DFT results

K2MnS2 [Ibam], -1.6% uniaxial strain along [100]
functional: DFT (PBEsol)
first-shell S bond distance (max.): 2.403 Å
avg. transverse strain ε_T: 0.567 %

KMoS2 [P-1], +1% axial strain in the [100] direction
functional: DFT (PBEsol)
first-shell S bond distance (max.): 2.596 Å
avg. transverse strain ε_T: -0.237 %

HfS4Sn [Cmmm], (001) in-plane biaxial strain of +1.5%
functional: DFT (PBEsol)
first-shell S bond distance (max.): 2.681 Å
(001) out-of-plane strain: -1.124 %

Na5RbS6 [Amm2]
functional: DFT (LDA)
first-shell S bond distance (max.): 2.150 Å

SnMoS4 [Cm], -1.5% biaxial strain in the (100) plane
functional: PBE+D3(BJ)
first-shell S bond distance (max.): 2.633 Å
(100) out-of-plane strain: 1.274 %

Pb2S6ScTa [C2/m], +0.5% axial strain in the [100] direction
functional: DFT (PBE)
first-shell S bond distance (max.): 2.581 Å
avg. transverse strain ε_T: -0.176 %

orthorhombic GeS [Pnma]
functional: rev-vdW-DF2
first-shell S bond distance (max.): 2.467 Å

Ga3S2Se [C2/m], (010) in-plane biaxial strain of +0.8%
functional: PBE+D3(BJ)
first-shell S bond distance (max.): 2.360 Å
(010) out-of-plane strain: -0.280 %

K3S4Sb [Cmc2_1], (001) in-plane biaxial strain of +1%
functional: DFT (PBE)
first-shell S bond distance (max.): 2.377 Å
(001) out-of-plane strain: -0.413 %

BiS2Se2Ta [Cm], +1.5% axial strain in the [010] direction
functional: PBE+D3(BJ)
first-shell S bond distance (max.): 2.798 Å
avg. transverse strain ε_T: -0.351 %

HfPtS4 [P2/m], (001) in-plane biaxial strain of +1.6%
functional: PBE+D3(BJ)
first-shell S bond distance (max.): 2.550 Å
(001) out-of-plane strain: -0.720 %

CuS2Zn [Pmc2_1], -2.25% axial strain in the [100] direction
functional: DFT (PBE)
first-shell S bond distance (max.): 2.351 Å
avg. transverse strain ε_T: 0.767 %

Pt3S2Se4 [Cm], +1% axial strain in the [001] direction
functional: DFT (LDA)
first-shell S bond distance (max.): 2.407 Å
avg. transverse strain ε_T: -0.260 %

O3SZr2 [Pmm2], (001) in-plane biaxial strain of -2%
functional: DFT (PBE)
first-shell S bond distance (max.): 2.777 Å
(001) out-of-plane strain: 2.755 %

AgCrS2 [C2/m], (001) in-plane biaxial strain of +2.4%
functional: DFT (PBEsol)
first-shell S bond distance (max.): 2.385 Å
(001) out-of-plane strain: -2.622 %

SSb4Se2Te3 [Cm], (010) in-plane biaxial strain of +4.5%
functional: DFT (PBEsol)
first-shell S bond distance (max.): 2.567 Å
(010) out-of-plane strain: -1.828 %